Calculated properties

| compound | symmetry | case | theory | remark | result |
|---|---|---|---|---|---|
| Mg₇S₅Se₂ | R3̄m | -2.4% (0001) biaxial strain | HSE06 | - | volume per atom 18 Å³ per atom |
| Li₁₂As₂BiP | Imm2 | - | AK13 | doubtful | harmonic average of the effective mass of holes over crystal directions 0.515 mₑ |
| Sr₃Ga₃Ge₂TaO₁₄ | P321 | - | HSE06 | - | a 8.417 Å; cell length c 5.118 Å; density 5.405 g/cm3; mean nearest-neighbor separation 1.891 Å |
| Ag₂Pd₅Sb | I4/mmm | - | PBEsol | - | E_form -0.3 eV per atom |
| NiFe₂Mn | P4/mmm | (001) biaxial strain, ε∥ = +1.6%, ε⊥ = 0 | r²SCAN | - | magnetic moment 2.5 μB per atom |
| Sn₂LuLa₂ | Immm | - | HSE06 | - | E_form -0.8 eV per atom |
| CaC₂ | I4/mmm | at p = 8 GPa | WC | - | theoretical E_gap 0.6 eV |
| V5RhZn2 | P-4m2 | - | r²SCAN | - | reflectivity at 589 nm 60.60 %; index of refraction n for 589 nm light 3.373; k (589 nm) 3.889; index of refraction n for 193 nm light 1.187; k (193 nm) 2.244 |
| Y₃P₂Bi | P3̄m1 | at p = 4 GPa | r²SCAN | - | DOS within ~0.4 eV of EF 0.211 states/eV per atom |
| wurtzite MgS | P6₃mc | - | HSE06 | - | theoretical minimum direct band gap 4.545 eV |
| CuNi | Pm3̄m | - | HSEsol | - | DOS within ~0.2 eV of EF 0.496 states/eV per atom; degree of spin polarisation around EF -52.32 %; maximum spin magnetic moment on a single atom 0.723 μ_B |
| MoCrTa₄ | Amm2 | - | MACE-MPA-0 (machine-learned potential) | - | lowest zone-center optical phonon frequency (negative if imaginary) 103.0 cm⁻¹ |